Calculated properties

bare Mo(110) versus amorphous Si3N4 with 4.3 NH2 and 4.3 NH per nm², initial uptake of MoCl5 after the inhibitor HCOOH (100 Pa; a full layer wherever it stays), precursor at 10 Pa by transition-state theory on optB88-vdW//r2SCAN+rVV10 (no better than guessing on published processes) (remark: r2SCAN+rVV10 missed its lab check on sticking probabilities; first steps on ideal surfaces, not a film's selectivity; one patch of a glass that a learned potential made; the limits are for a further step that takes 1 s or no time; the slab has a lower form; this approach missed its lab check on selectivity; uptake on Si3N4 may be too low) → lower limit of log10 of the uptake rate on Mo(110) over that on Si3N4 (250 °C) -6.0, upper limit of log10 of the uptake rate on Mo(110) over that on Si3N4 (250 °C) 4.7